Simulation summary

Calculations on the (Zr(La) + O(i)) complex in A-type lanthana (charge 0, spin 1/2, about Cs symmetry, nucleus: La with 8 O at 2.38 to 2.98 Å, 2.98 Å from the atom with the most spin, mean of 2 alike) with r²SCAN on HSE06 geometries (remark: this charge is never the stable one; the isotropic part lacks core polarization) yield an isotropic ¹³⁹La hyperfine coupling a of -18.4 MHz and an axial ¹³⁹La hyperfine coupling b (A∥ = a + 2b) of -1.26 MHz.